First-principles data

* Pd25Ge9 (space group P-3), at 300 K: r2SCAN Λ_median of heat-carrying phonons 3.6 nm, median speed of heat-carrying phonons 1.4 km s⁻¹, median relaxation time τ of the heat carriers 2.3 ps
* LaOS (space group Cmce, orthorhombic), calculated at 300 K: r2SCAN Λ_median of heat-carrying phonons 31 nm, median speed of heat-carrying phonons 2.8 km s⁻¹, median relaxation time τ of the heat carriers 11 ps
* KNa2AuO2 (space group Pnnm), at 300 K: r2SCAN Λ_median of heat-carrying phonons 13 nm, median speed of heat-carrying phonons 1.8 km s⁻¹, median relaxation time τ of the heat carriers 8.1 ps
* Al(SO4)F (space group C2/c, monoclinic), calculated at 300 K: r2SCAN Λ_median of heat-carrying phonons 11 nm, median speed of heat-carrying phonons 3.7 km s⁻¹, median relaxation time τ of the heat carriers 3.5 ps
* Sr2TmTaO6 (space group P21/c), at 300 K: r2SCAN Λ_median of heat-carrying phonons 19 nm, median speed of heat-carrying phonons 2.7 km s⁻¹, median relaxation time τ of the heat carriers 7.4 ps
* AgAl5S8 (space group F-43m, cubic), calculated at 300 K: r2SCAN Λ_median of heat-carrying phonons 18 nm, median speed of heat-carrying phonons 2.9 km s⁻¹, median relaxation time τ of the heat carriers 6.4 ps
* Tm2ZnS4 (space group Pnma), at 600 K: r2SCAN Λ_median of heat-carrying phonons 56 nm, median speed of heat-carrying phonons 2.2 km s⁻¹, median relaxation time τ of the heat carriers 26 ps
* orthorhombic Li2NiO2, calculated at 600 K: r2SCAN+U Λ_median of heat-carrying phonons 17 nm, median speed of heat-carrying phonons 4.6 km s⁻¹, median relaxation time τ of the heat carriers 3.5 ps